Computed values

V2Nb [P63/mmc], hafnium at the vanadium position (Hf_V) (6-fold site), 1 of 24 replaced by PBEsol -> N(E) within ~0.4 eV of EF 1.026 states/eV per atom
Mo7W [R-3m], neutral tungsten-site vacancy (VW), 32-atom host supercell by HSE06 (remark: doubtful) -> N(E) within ~0.4 eV of EF 0.453 states/eV per atom